Calculated properties

RaAc$_{2}$Sn$_{3}$O$_{10}$ (P4/mmm, No. 123) / r2SCAN / mean electron effective mass 0.27 m_e
Zn$_{7}$BeSi$_{4}$O$_{16}$ (P2, No. 3) / r2SCAN / density 4.56 g/cm³ / energy above competing phases 34 meV/atom / cohesive energy 5.12 eV/atom
In$_{3}$AsSe$_{2}$S (Pmn2$_{1}$, No. 31) / a calculation of effective masses (r²SCAN on HSE06+D3's structure, without spin-orbit coupling) / hole mass in the lightest direction 0.30 mₑ / hole mass in the heaviest direction 2.29 mₑ / holes' distance to the next band at their edge 0.36 eV / electrons' least distance to the next band, among the states near their edge 0.60 eV / holes' least distance to the next band, among the states near their edge 0.07 eV
strontium nitride iodide (R$\bar{3}$m, No. 166) / DD-r²SCANH with spin-orbit coupling / calculated band gap 3.45 eV
Ac$_{2}$IrTl$_{4}$In$_{4}$ (P4/mmm, No. 123) / PBEsol / logarithmic mean energy of the phonons that couple 6.4 meV / London penetration depth without defects 56 nm / coherence length without defects 3472 nm / product of λ and the phonons' mean square energy 30 meV²
PuCl2 (P42/mnm) / r²SCAN+rVV10 / calculated band gap 0.58 eV
α-hafnium nitride bromide / r²SCAN+D4 (remark: or more) / electron mass in the heaviest direction 50 mₑ / hole mass in the heaviest direction 50 mₑ
YAu$_{6}$ (R$\bar{3}$, No. 148) / r2SCAN / net magnetic moment 0.00 μB/atom
P$_{4}$O$_{6}$S$_{4}$ (I$\bar{4}$c2, No. 120) / HSE06 / calculated band gap 5.19 eV
LuScNi$_{2}$B$_{8}$ (Amm2, No. 38) / PET-OMat, Reuss's bound at 300 K, on a structure that the potential relaxed and DFT didn't / Reuss bulk modulus at 300 K by a learned potential 190.1 GPa
zircon-type thorium(IV) silicate / r²SCAN, from the elastic constants / longitudinal sound speed of a polycrystal 6.22 km/s / shear sound speed of a polycrystal 3.01 km/s / Debye temperature from the elastic constants 409 K
BiGeAsO$_{6}$ (P312, No. 149) / r²SCAN, with polar phonons by Feynman's polaron / mass of the electrons' large polaron 0.606 mₑ / mass of the holes' large polaron 0.904 mₑ
Rb$_{2}$AuBi (Cmcm, No. 63) / r²SCAN+rVV10 / formation energy -0.48 eV/atom
RbB$_{2}$F$_{7}$ (C2, No. 5) / r²SCAN+rVV10 / energy above competing phases 19 meV/atom
FeSbTe (P2$_{1}$/c, No. 14) / r2SCAN / volume 21.4 Å³/atom
Li4CoH4 (I4/m) / r²SCAN+rVV10 / share of sunlight that a flat surface absorbs 70 % / plasmonic quality −ε1/ε2 at 633 nm 0.00 / reflectance at 633 nm 24 % / transmittance of daylight through a film 10 nm thick 55 % / contrast of the reflectance between polarisations at 633 nm 32 points